- Fe2VAl (Fm-3m), (111) surface, ending in V over Fe and, on the other side, ending in Fe over Al: r²SCAN avg. surface energy γ$_s$ 3.86 J m⁻², isotropic part of the mean tensile surface stress 0.9 N/m
- Ta$_2$CoAl$_3$ intermetallic (R$\bar{3}$m), (0001) slab, top layer 3 Al, then Ta and, on the other side, top layer Ta, then Co: r²SCAN avg. surface energy γ$_s$ 2.66 J m⁻², isotropic part of the mean tensile surface stress 2.5 N/m
- Co2Pt (C2/m), (001) surface, ending in Co over Pt and, on the other side, ending in Pt over Co: r²SCAN avg. surface energy γ$_s$ 2.16 J m⁻², isotropic part of the mean tensile surface stress 2.0 N/m
- SrMnRhGe2 (I-4m2), (101) surface, ending in Mn over Ge, Ge, Rh, Sr, Mn, Ge, Ge, Rh and Sr and, on the other side, ending in Sr over Rh and Ge: r²SCAN avg. surface energy γ$_s$ 1.17 J m⁻², isotropic part of the mean tensile surface stress 0.5 N/m
- calcium iron oxide CaFe$_3$O$_5$ (Cmcm), (001) slab, top layer CaO, then O and, on the other side, top layer O, then Fe: r²SCAN+U avg. surface energy γ$_s$ 1.43 J m⁻², isotropic part of the mean tensile surface stress -1.2 N/m
- Ta$_6$MoPt intermetallic (I4/mmm), (001) slab, top layer MoPt, then 2 Ta and, on the other side, top layer 2 Ta, then 2 Ta and 2 Ta: r²SCAN avg. surface energy γ$_s$ 3.05 J m⁻², isotropic part of the mean tensile surface stress 0.9 N/m
- Cu2CdGeSe3S (Cm), (001) surface, ending in half a plane of Cu over 2 Se and, on the other side, ending in half a plane of Cu over SeS: r²SCAN avg. surface energy γ$_s$ 0.32 J m⁻², isotropic part of the mean tensile surface stress 0.1 N/m
- V$_2$NiRh$_3$ intermetallic (Cmmm), (010) slab, top layer NiRh, then VRh and, on the other side, top layer VRh, then VRh: r²SCAN avg. surface energy γ$_s$ 2.56 J m⁻², isotropic part of the mean tensile surface stress 2.3 N/m
- FeGa intermetallic (R$\bar{3}$m), (02$\bar{2}$1) slab, top layer Fe, then Ga and, on the other side, top layer Ga, then 2 Fe: r²SCAN avg. surface energy γ$_s$ 1.60 J m⁻², isotropic part of the mean tensile surface stress 1.8 N/m
- CuAlTeS (Cc), (11$\bar{1}$) slab, top layer Cu, then S and, on the other side, top layer Te, then Al, Te and Al: r²SCAN avg. surface energy γ$_s$ 0.46 J m⁻², isotropic part of the mean tensile surface stress 0.0 N/m
- Hg4TeS3 (Pmn21), (100) surface, ending in Hg2TeS over Hg2S2 and, on the other side, ending in Hg2S2 over Hg2TeS: r²SCAN+rVV10 avg. surface energy γ$_s$ 0.25 J m⁻², isotropic part of the mean tensile surface stress 0.1 N/m
- strontium nickel copper silicide Sr$_2$Ni$_3$CuSi$_2$ (P3m1), (0001) slab, top layer Sr, then Ni and, on the other side, top layer Cu, then Si: r²SCAN avg. surface energy γ$_s$ 1.00 J m⁻², isotropic part of the mean tensile surface stress 0.4 N/m
- MnRb3H5(110) slab (No. 140), outermost layer Rb2H2, subsurface Rb and, on the other side, outermost layer Rb, subsurface 2 H: r²SCAN avg. surface energy γ$_s$ 0.28 J m⁻², filled surface-state position with respect to the VB maximum 0.24 eV, isotropic part of the mean tensile surface stress 0.1 N/m
- mercury zinc selenide Hg$_2$ZnSe$_3$ (Cc), (001) slab, top layer a half-occupied layer of Se, then 2 Se and, on the other side, top layer a half-occupied layer of Se, then Hg$_2$Zn: r²SCAN+rVV10 avg. surface energy γ$_s$ 0.57 J m⁻², isotropic part of the mean tensile surface stress 0.2 N/m
- stannite Cu$_2$ZnGeTe$_4$, (110) slab, top layer ZnGeTe$_2$, then Cu$_2$Te$_2$ and, on the other side, top layer Cu$_2$Te$_2$, then ZnGeTe$_2$: r²SCAN+rVV10 avg. surface energy γ$_s$ 0.54 J m⁻², isotropic part of the mean tensile surface stress 0.7 N/m
- RbH$_2$I$_3$O$_9$ (P1), (001) slab, top layer O (out of HO$_2$), then H and, on the other side, top layer HO (out of HO$_2$), then O: r²SCAN avg. surface energy γ$_s$ 0.26 J m⁻², bulk CBM minus lowest unoccupied surface-state energy 0.14 eV, isotropic part of the mean tensile surface stress 0.1 N/m
- SrPtAuSn$_2$ intermetallic (P4/nmm), (101) slab, top layer AuSn, then PtSn and, on the other side, top layer 2 Sr, then AuSn: r²SCAN avg. surface energy γ$_s$ 0.85 J m⁻², isotropic part of the mean tensile surface stress 0.8 N/m
- Y3Co4B4N3 (I4/mmm), (103) surface, ending in Y over Y and Co and, on the other side, ending in Y over Co: r²SCAN avg. surface energy γ$_s$ 2.84 J m⁻², isotropic part of the mean tensile surface stress 1.9 N/m
- P$_2$Te$_2$O$_9$ (Cc), (111) slab, top layer a half-occupied layer of O, then a half-occupied layer of O and O and, on the other side, top layer a half-occupied layer of O, then a half-occupied layer of O and Te: r²SCAN avg. surface energy γ$_s$ 0.59 J m⁻², isotropic part of the mean tensile surface stress 0.0 N/m
- Ba$_4$MnGa$_2$S$_6$F$_4$ (Cmce), (201) slab, top layer S, then Ga and, on the other side, top layer S, then Ba: r²SCAN avg. surface energy γ$_s$ 0.59 J m⁻², filled surface-state position with respect to the VB maximum 0.45 eV, isotropic part of the mean tensile surface stress 0.3 N/m
- BaGaN (C2/m), (20-1) surface, ending in Ga over N and, on the other side, ending in Ba over Ba: r²SCAN avg. surface energy γ$_s$ 0.89 J m⁻², isotropic part of the mean tensile surface stress -0.1 N/m
- Ti3ZnC (Pm-3m), (110) surface, ending in 2 Ti over TiZnC and, on the other side, ending in TiZnC over 2 Ti: r²SCAN avg. surface energy γ$_s$ 2.79 J m⁻², isotropic part of the mean tensile surface stress 1.5 N/m
- ZrMnIr intermetallic (Imma), (101) slab, top layer Zr, then Mn and, on the other side, top layer MnIr$_2$, then Zr: r²SCAN avg. surface energy γ$_s$ 2.21 J m⁻², isotropic part of the mean tensile surface stress 0.2 N/m
- Cu2FeSnS4 (P-42m), (110) surface, ending in FeSnS2 over S and, on the other side, ending in S over 2 Cu: r²SCAN avg. surface energy γ$_s$ 0.50 J m⁻², isotropic part of the mean tensile surface stress 0.4 N/m